DFT results

a NbRh$_{2}$(010) slab (space group Cmmm, #65) (top layer Rh, then Nb) was studied in r²SCAN, where its Rh surface-atom displacement along the outward normal, referenced to the slab center equals -0.08 Å.
Within r2SCAN with HSE06 band edges, F on O's site in GaVO4 (space group Cmcm) (site 8f at 0 0.24 0.03) (remark: further charges may be stable) is found to have a (1+/0) charge transition level above the VBM of 3.01 eV and a (1+/0) charge transition level below the CBM of 1.75 eV.
Within HSE, La on Ca's site in Ca2BiVO6 (space group Cmc21) is found to have a (1+/0) charge transition level above the VBM of 2.84 eV and a (1+/0) charge transition level below the CBM of 1.36 eV.
Within r²SCAN, the (112) surface of LaNiSi (space group I41md) (ending in Ni over La) is found to have a WF of 3.22 eV.
Within r2SCAN+U, a V$_{2}$SiO$_{5}$(011) slab (space group Fddd, #70) (top layer half a plane of V, then O) is found to have a γ$_{surf}$ of 1.58 J/m^2.
A dilute Cr solute in L10 MnGa was studied in r²SCAN (remark: it replaces Mn; with a chemical potential of -0.4 eV for the replaced atom), where its solution energy relative to the elemental solute equals 0.23 eV.
A Sn substitutional on Ga ($\mathrm{Sn_{Ga}}$) in AgGaSiSe$_{4}$ (space group I$\bar{4}$, #82) was studied in r2SCAN+rVV10 with HSE06 band edges, where its (1+/0) charge transition level above the VBM equals 1.38 eV, its (1+/0) charge transition level below the CBM equals 1.26 eV, its (0/1−) charge transition level above the VBM equals 1.51 eV and its (0/1−) charge transition level below the CBM equals 1.13 eV.
a LaAu$_{3}$In$_{4}$(001) slab (space group P4/mmm, #123) (top layer 2 In, then Au and, on the other side, top layer Au, then 2 In) was studied in r²SCAN, where its averaged surface energy E$_{surf}$ equals 1.11 J/m^2 and its azimuthally averaged mean surface stress (tensile > 0) equals 0.5 N/m.
Within r2SCAN+U, the (100) surface of MnGeO4 (space group Cmmm) (ending in O over MnGeO2) is found to have an E − E$_{VBM}$ of occupied surface states of 0.21 eV, a lowest empty surface level below the bottom of the conduction band of 0.52 eV and a direction-averaged surface stress (tensile positive) of 0.7 N/m.
CaSnF$_{6}$ (space group Fm$\bar{3}$m, #225) was studied in r2SCAN with HSE06 band edges (remark: only lower bounds), where its n-type pinning energy below the conduction band minimum equals 1.14 eV.
an AuSiP(11$\bar{2}$0) slab (space group R3m, #160) (top layer AuSiP, then AuSiP) was studied in r²SCAN, where its E − E$_{VBM}$ of occupied surface states equals 0.20 eV and its direction-averaged surface stress (tensile positive) equals 0.1 N/m.
Within HSE, a Sr$_{2}$Cu$_{2}$ZrS$_{5}$(31$\bar{1}$) slab (space group C2/m, #12) (top layer Cu, then SrS, from the bulk band edges) is found to have a CBM depth below vacuum of 3.57 eV.
Within r²SCAN, the (101) surface of FePd3 (space group I4/mmm) (ending in half a plane of Fe over Pd) is found to have a WF of 4.36 eV.
Within r2SCAN+rVV10, a 2H-molybdenum(IV) selenide(0001) slab (top layer Se, then Mo) is found to have a γ$_{surf}$ of 0.18 J/m^2.
a GdTl$_{3}$(100) slab (space group Pm$\bar{3}$m, #221) (top layer GdTl, then 2 Tl) was studied in r²SCAN, where its WF equals 3.42 eV.
The (010) surface of Na2CoGeO4 (space group Pc) (ending in O over NaCo, O and O) was studied in r2SCAN+U, where its on-site magnetic moment μ of the outermost Co atoms equals 2.42 μ_B.